Simulation summary

When Al at the Ge position in a sheet of GeSe (6.25% Al) is calculated with HSE06 (remark: doubtful), the electron affinity is 3.3 eV. We ran r2SCAN on K2SiH6 (P-3m1) and found that its mean electron effective mass is 0.44 m_e. When the (100) surface of LaIrSn3 (I4mm) (9.5 Å film) is calculated with PBEsol (remark: doubtful), the density of states within about 0.2 eV of the Fermi level is 0.465 states/eV per atom. When tetragonal intermetallic ScMn2Al5 (#139) is calculated with r2SCAN, the density of states within about 0.4 eV of the Fermi level is 0.420 states/eV per atom, the spin polarisation near the Fermi level is -21.93 % and the largest spin moment on one atom is 3.163 μB. We ran PBEsol+DMFT on neutral antisite Mo on the vanadium sublattice (next to 6 S) in trigonal V2Mo2S7Se (#156) (36-atom cell) and found that its largest lasting moment of a d shell in the paramagnet is 0.488 μB and its largest instantaneous moment of a d shell is 1.832 μB. We ran PBEsol on a neutral O monovacancy (next to 2 Ga and 2 Mg) in rhombohedral magnesium gallium aluminum oxide (Mg2Ga3AlO8) (#160) (28-atom cell, from the pure elements) and found that its formation energy is 5.3 eV. We ran LDA on triclinic cadmium mercury vanadium oxide (CdHgV2O6) (#1) (remark: doubtful) and found that its hole mass (harmonic mean over directions) is 0.512 m_e. We ran r2SCAN-L on Ta3B2 (P4/mbm) and found that its density of states within about 0.4 eV of the Fermi level is 0.279 states/eV per atom. We ran HSE03 on a neutral La monovacancy in hexagonal intermetallic LaPtBi (#186) (54-atom cell) and found that its density of states within about 0.4 eV of the Fermi level is 0.204 states/eV per atom. When Zr at the Nb position in tetragonal VNbGe2Sb2 (#99) (1 in 4) is calculated with r2SCAN, the substitution energy is -0.7 eV. When a neutral Hf monovacancy in 1T-HfTe2 (#164) (27-atom cell) is calculated with rev-vdW-DF2, the density of states within about 0.4 eV of the Fermi level is 0.398 states/eV per atom. When monoclinic zirconium tin sulfide (ZrSnS4) (#11) is calculated with rVV10, the hole mass (harmonic mean over directions) is 0.581 m_e, the shear modulus (Hill average) is 20.19 GPa, the Young's modulus (Hill average) is 51.07 GPa and the Poisson's ratio (Hill average) is 0.265.